Simulation summary

Compound & System & Method & r_max(Rh–C), adsorbate-internal bonds [angstrom] \\
\hline
Rh(acac)(cod) adsorbed on Rh(111) precovered with 1.3 acac per nm² & 1.57 nm² cell, acac: acetylacetonate, cod: 1,5-cyclooctadiene & rev-vdW-DF2 & 2.15 \\